Simulation summary

Crystal & System & Theory & Remark & Result \\
\hline
gaseous Re(NH2) & name: amidorhenium & CCSD(T)//ωB97X-D3(BJ) & not checked against measurements; a structure keeps a stray imaginary mode & adiabatic electron affinity (EA_a) 0.84 eV \\
gaseous AuI2 & name: gold diiodide & PBE0-D3(BJ)//ωB97X-D3(BJ) & not checked against measurements; includes a large, rough spin-orbit shift & adiabatic electron affinity (EA_a) 3.88 eV \\
gaseous SiF4(NHMe2) & name: (dimethylamine)tetrafluorosilicon & PBE0-D3(BJ)//ωB97X-D3(BJ) & not checked against measurements; the ion is at best metastable; a dipole-bound anion wouldn't show in this basis & adiabatic EA (anion relaxes to weakly associated fragments) -0.46 eV \\
gaseous SiHBr3 & name: tribromosilane & B2GP-PLYP-D3(BJ)//ωB97X-D3(BJ) & not checked against measurements & adiabatic electron affinity (EA_a) 0.90 eV; anion vertical electron detachment energy (VEDE) 2.69 eV \\
gaseous Co(O)H2 & name: dihydridooxocobalt & PBE0-D3(BJ)//ωB97X-D3(BJ) & not checked against measurements; a species has a lower, rearranged form; a ground state's spin is unsure; the neutral has a lower form & adiabatic electron affinity (EA_a) 2.59 eV \\
gaseous AlMe2Et & name: ethyldimethylaluminium & B2GP-PLYP-D3(BJ)//ωB97X-D3(BJ) & not checked against measurements; the ion is at best metastable & adiabatic electron affinity (EA_a) -0.09 eV; anion vertical electron detachment energy (VEDE) 0.63 eV \\
gaseous SiMe2(OPh) & name: dimethyl(phenoxo)silicon & ωB97M-V//ωB97X-D3(BJ) & not checked against measurements & adiabatic electron affinity (EA_a) 1.44 eV \\
gaseous AlCl2(NHMe2) & name: dichloro(dimethylamine)aluminium & ωB97M-V//ωB97X-D3(BJ) & not checked against measurements & adiabatic electron affinity (EA_a) 1.49 eV \\
gaseous ZnCl(SMe2) & name: chloro(dimethyl sulfide)zinc & ωB97M-V//ωB97X-D3(BJ) & not checked against measurements & adiabatic EA (anion relaxes to weakly associated fragments) 1.92 eV \\
gaseous guan & name: the neutral radical of the N,N'-diisopropyl-2-dimethylamidoguanidinato ligand & PBE0-D3(BJ)//ωB97X-D3(BJ) & this method's mean absolute error is over its lab check's limit & adiabatic electron affinity (EA_a) 1.87 eV \\
gaseous ZrMeCl2 & name: dichloro(methyl)zirconium & ωB97M-V//ωB97X-D3(BJ) & not checked against measurements; a ground state's spin is unsure & adiabatic electron affinity (EA_a) 1.09 eV; anion vertical electron detachment energy (VEDE) 1.14 eV \\
gaseous SbClI & name: chloroiodoantimony & ωB97M-V//ωB97X-D3(BJ) & not checked against measurements; a ground state's spin is unsure & adiabatic electron affinity (EA_a) 1.99 eV \\
gaseous Te2 & name: ditellurium & ωB97M-V//ωB97X-D3(BJ) & - & adiabatic electron affinity (EA_a) 2.23 eV \\
gaseous MoMe(CO)2 & name: dicarbonyl(methyl)molybdenum & CCSD(T)//ωB97X-D3(BJ) & not checked against measurements; a ground state's spin is unsure & adiabatic electron affinity (EA_a) 1.71 eV; anion vertical electron detachment energy (VEDE) 2.60 eV \\
gaseous ZnH(NHtBu) & name: (tert-butylamido)hydridozinc & PBE0-D3(BJ)//ωB97X-D3(BJ) & not checked against measurements; the ion is at best metastable & adiabatic electron affinity (EA_a) -0.24 eV; anion vertical electron detachment energy (VEDE) 0.54 eV \\
gaseous TiI2 & name: titanium diiodide & CCSD(T)//ωB97X-D3(BJ) & not checked against measurements; a ground state's spin is unsure & adiabatic electron affinity (EA_a) 1.53 eV \\
gaseous TeEt2 & name: diethyltellurium & r²SCAN-D4//ωB97X-D3(BJ) & not checked against measurements; the ion is at best metastable & adiabatic EA (anion relaxes to weakly associated fragments) -0.10 eV; VDE (anion optimizes to a loose complex of fragments) 1.79 eV \\
gaseous Fe(C6H6) & name: (benzene)iron & PBE0-D3(BJ)//ωB97X-D3(BJ) & not checked against measurements; a ground state's spin is unsure & adiabatic electron affinity (EA_a) 0.49 eV; anion vertical electron detachment energy (VEDE) 0.48 eV \\
gaseous Mo(MeCp)(CO)2(NO) & name: dicarbonyl(methylcyclopentadienyl)(nitrosyl)molybdenum & B2GP-PLYP-D3(BJ)//ωB97X-D3(BJ) & not checked against measurements; spin-contaminated & adiabatic electron affinity (EA_a) 0.22 eV; anion vertical electron detachment energy (VEDE) 1.01 eV \\
gaseous AlH2(SMe2) & name: (dimethyl sulfide)dihydridoaluminium & ωB97M-V//ωB97X-D3(BJ) & not checked against measurements & adiabatic electron affinity (EA_a) 0.69 eV \\
gaseous BH3(OH2) & name: aquatrihydridoboron & ωB97M-V//ωB97X-D3(BJ) & not checked against measurements; the ion is at best metastable; a dipole-bound anion wouldn't show in this basis & adiabatic EA (anion relaxes to weakly associated fragments) -0.03 eV \\
gaseous La(vinyl)2 & name: divinyllanthanum & ωB97M-V//ωB97X-D3(BJ) & not checked against measurements & adiabatic electron affinity (EA_a) 0.62 eV \\
gaseous CrO2(OiPr) & name: isopropoxodioxochromium & ωB97M-V//ωB97X-D3(BJ) & not checked against measurements & adiabatic electron affinity (EA_a) 2.71 eV \\
gaseous NbF & name: niobium monofluoride & PBE0-D3(BJ)//ωB97X-D3(BJ) & not checked against measurements; a ground state's spin is unsure & adiabatic electron affinity (EA_a) 0.73 eV; anion vertical electron detachment energy (VEDE) 0.76 eV \\